{"formula": "SrHoSi4N7", "sg": "P63mc", "xc": "r²SCAN", "remark": "4f levels left out", "energy above hull (E_hull) [meV per atom]": 0.0, "mass per unit volume [g/cm^3]": 5.03}
{"formula": "K₃In₃SnS₈", "sg": "R3̄m", "xc": "r2SCAN+rVV10", "effective hole mass parallel to the ab plane [m_0]": 0.65, "hole effective mass along the c axis [m_0]": 8.9}
{"formula": "La₃Ir₇Ge₂", "sg": "R3̄m", "xc": "r²SCAN", "incompressibility [GPa]": 186}
{"formula": "CsTl(SO4)2", "sg": "R-3", "xc": "r2SCAN shifted to the HSE06 gap", "lowest photon energy with direct absorption coefficient α_dir ≥ 1 μm⁻¹ [eV]": 4.50, "calculated onset–gap separation (E_onset − E_gap) [eV]": 0.19, "lowest photon energy with direct absorption coefficient α_dir ≥ 10 μm⁻¹ [eV]": 4.67, "α at 589 nm (direct transitions only) [per μm]": 0.00, "ideal solar cell efficiency η (thickness L = 0.5 μm, direct absorption) [%]": 0.0}
{"formula": "Ac5U2S12", "sg": "C2/m", "xc": "r2SCAN+rVV10", "calculated fundamental gap including spin–orbit effects [eV]": 0.00}
{"formula": "CaTi₂O₂(PO₄)₂", "sg": "Fdd2", "xc": "HSE", "calculated smallest direct band-gap energy Eg,dir [eV]": 4.36, "calculated fundamental gap including spin–orbit effects [eV]": 4.35}
{"formula": "Ca3Rh2Ga3", "sg": "Pnma", "xc": "r²SCAN", "second-order elastic constant C44 [GPa]": 20.1, "second-order elastic constant C55 [GPa]": 24.8, "second-order elastic constant C66 [GPa]": 26.5}
{"formula": "SrLaNi₄", "sg": "F4̄3m", "xc": "r²SCAN", "shortest Ni–Ni bond length [Å]": 2.58, "nearest-neighbour bond length d(La–Ni) [Å]": 3.03, "nearest-neighbour bond length d(Sr–Ni) [Å]": 3.03}
{"formula": "C₁₂H₁₁ClN₄O₂", "sg": "P1̄", "xc": "r2SCAN+rVV10 shifted to the HSE06 gap", "static index of refraction (electronic only)": 1.81, "electronic part of the relative permittivity (εel)": 3.28, "index of refraction at 589 nm": 1.88, "Δn (long-wavelength limit)": 0.578, "optical anisotropy Δn (589 nm)": 0.706, "Abbe coefficient": 13}
{"formula": "Y₂Pd₃PtAl₄", "sg": "P4̄m2", "xc": "r²SCAN", "shear modulus μ [GPa]": 22.6, "modulus of elasticity in tension [GPa]": 63.8, "ν": 0.41, "mass per unit volume [g/cm^3]": 7.24, "bulk modulus B [GPa]": 117, "elastic anisotropy index Aᵁ": 1.7}
{"formula": "AgAu₄", "sg": "Immm", "xc": "r²SCAN", "shortest Au–Au bond length [Å]": 2.88, "shortest Ag–Ag bond length [Å]": 2.90}
{"formula": "Ba₂Pd₃InSb₄", "sg": "P4̄m2", "xc": "r2SCAN+rVV10", "mean atomic volume [A^3/atom]": 25.4}